Simulation summary

When an O vacancy in amorphous Ga-Zn oxide (Ga:Zn = 1:5) (150-atom sample no. 5) is calculated with DD-PBE0 + transition-state theory with r2SCAN prefactors (remark: a learned potential made the glass; not checked against measurements), the log D_0 (base 10, D_0 in cm²/s) from the Arrhenius relation D = D_0 exp(-E_a/kT), q = +2, 100 to 400 °C is -1.2.

We ran HISS + transition-state theory with r2SCAN prefactors on a-InGaZnO4 containing one V_O (independent structural model 7 with 168 atoms) (remark: a learned potential made the glass; not checked against measurements; corrected for the glass's own relaxation) and found that its log D_0 (base 10, D_0 in cm²/s) from the Arrhenius relation D = D_0 exp(-E_a/kT), q = +2, 100 to 400 °C is -0.3.

When oxygen vacancy in amorphous Ga–Zn–O (Ga:Zn = 5:1) (independent structural model 7 with 174 atoms) is calculated with HSE06 + transition-state theory with r2SCAN prefactors (remark: a learned potential made the glass; not checked against measurements), the log D_0 (base 10, D_0 in cm²/s) from the Arrhenius relation D = D_0 exp(-E_a/kT), q = +2, 100 to 400 °C is -1.9.